Formula  Space group  System  Method  Remark  Result
InGaZnO4  P2/m  vacancy of Ga, with its cations ordered, net spin 1 μB at charge 0 and 0 μB at charge -1  HSE  one charge is never the lowest (negative U); the same atoms are lower as another defect  acceptor ionization energy (1-/0) 1.87 eV; (1-/0) acceptor level below the conduction band 1.15 eV
indium gallium oxide (amorphous, 1 In per 2 Ga)  -  Ga atom (neighbours O at 1.84, 1.85, 1.86 and 1.88 Å; nearest metal Ga at 2.87 Å; 2.15 Å from the defect) at an O vacancy (charge +2; the missing O was bonded to 4 Ga; nearest metals Ga at 2.1 Å, Ga at 2.1 Å, Ga at 2.1 Å, Ga at 2.2 Å and Ga at 3.3 Å)  HSE06 on r2SCAN geometries  such values missed their lab check; a learned potential made the glass; the sign means little, as η is near 1  gallium-71 quadrupolar coupling C_Q -20.9 MHz; quadrupolar asymmetry 0.91
non-crystalline Si2N2O  -  one Ne atom, transition state at the bottleneck of one cell, in a ring of 6 Si, 5 N and 1 O atoms, centered 1.92 Å from the nearest atom of the unperturbed glass, shortest contact Ne–O 2.19 Å  r2SCAN+rVV10  a learned potential made the glass  highest harmonic frequency of the guest (host atoms fixed) 430 cm⁻¹; 2nd highest guest harmonic frequency in the frozen-host approximation 200 cm⁻¹
HCl on the diamond (100) (2×1) reconstructed surface with each dimer atom capped by one H  -  0.99 intact molecules per nm²  r2SCAN+rVV10  not checked against measurements  adsorption energy, negative when adsorption is favourable -0.17 eV
calcium fluoride CaF2  Fm-3m  La_{Ca} center, ground-state structure at each charge state q  r²SCAN  the supercell may bias an open shell's anisotropy; not checked against measurements  algebraically smallest eigenvalue of Pij, the elastic dipole tensor, in the 0 charge state (positive if the crystal expands) 5.7 eV; intermediate eigenvalue of the elastic dipole tensor in charge state 0 (positive for lattice expansion) 8.2 eV; largest principal value of the elastic dipole tensor in charge state 0 (positive for lattice expansion) 8.2 eV
fcc Cu(111) / L12 Al3Zr(111) junction  -  lower crystal first, 16:3 ratio of surface cells, max. strain 0.5%, 30° between close-packed directions of adjacent crystals  PBEsol + Landauer transport  the same calculation in r2SCAN missed its lab check on sharp joins of pure metals; an idealized interface  resistance-area product 1.34 fΩ m²; average electron reflection coefficient, incident from the bottom Cu 62.8 %; averaged electron reflection probability from the overlying Al3Zr side 47.9 %; G/A (Landauer) 0.4128 ×10¹⁵ S/m²
gaseous InH2(NEtMe)  -  name: (ethylmethylamido)dihydridoindium  binary-encounter-Bethe (BEB) theory on Hartree-Fock orbitals with an ωB97M-V threshold  not checked against measurements  maximum total electron ionization cross section σ_max 15.4 Å²; E(σ_max) for electron-impact ionization 75 eV
α-cristobalite SiO2 (101) with silanol number αOH = 4.9 nm⁻² (single silanols)  -  C atom (in C3H9O3Si; bonded to 3 H and O) of the adsorbed product of the step O-SiMe3* + O3 → O-SiMe2(OOOMe)* (earlier: SiMe3(NMe2) binds at O-H and loses NMe2 as HNMe2), at a coverage of 0.61/nm²  HSE06 ΔSCF on r2SCAN+rVV10 geometries  its lab check passed, but had no case like this; the product may have lower forms  C 1s XPS binding energy referred to the vacuum level of the surface before adsorption and calibrated to a single measured peak 292.58 eV